Task: estimate the DD-RSH-CAM result for a phosphorus atom occupying a silicon lattice site in Mg2SiO4 in P-3m1, #164.
Answer: (+1/-1) thermodynamic transition level above the valence band edge 7.57 eV and (+1/-1) thermodynamic transition level below the conduction band edge 1.54 eV

Task: estimate the r2SCAN with HSE06 band edges result for a chlorine-on-oxygen antisite defect in MoDyO4Cl in C2/m, #12 (site 8j at 0.2 0.31 0.15).
Answer: ZPL position for hole capture by a center of charge 0 2.41 eV, reorganization energy for hole capture by the q = 0 defect 0.96 eV, mean energy of the phonons coupled to hole capture by a centre of charge 0 69 meV, lower limit on the Huang–Rhys factor for hole capture by a center of charge 0 13.9, classical NMP hole-capture barrier (initial charge state 0) 0.54 eV and luminescence peak if a centre of charge 0 captures a hole radiatively 1.45 eV

Q: What does HSE06 give for BiCaBS4 in C2/m, #12?
A: The theoretical bandgap in the monolayer limit is 3.08 eV.

Task: estimate the r2SCAN+rVV10 result for Tl3PS4 (001) in Pnma, #62 (S-terminated, with 2 Tl beneath).
Answer: mean of the two principal surface stresses (tension positive) 0.3 N/m

Q: What does r²SCAN give for Al23Ni6Ce4 (20-1) in C2/m, #12 (Al-terminated, with Al and Al beneath)?
A: The work function φ is 4.3 eV.

Task: estimate the r2SCAN+rVV10 result for SnBa2SbSe5 (001) in Cmc2_1, #36 (Se-terminated, with Sn beneath and, on the other side, Se-terminated, with Sb and Se beneath).
Answer: average surface formation energy 0.47 J m-2 and mean surface stress (fxx + fyy)/2 (tension positive) 0.5 N/m

Q: What does r2SCAN+rVV10 with HSE06 band edges give for an antimony atom occupying a selenium lattice site in 2H ε-GaSe (site 2i at 2/3 1/3 0.15)?
A: The number of unpaired electrons (q = 0) is 1 and the number of unpaired electrons (q = -1) is 0.00.

Q: What does r²SCAN give for a self-trapped hole (STH) in AlCuS2 in P-4m2, #115 (remark: no self-trapped carrier was found)?
A: The energy gain upon self-trapping is 0.00 eV.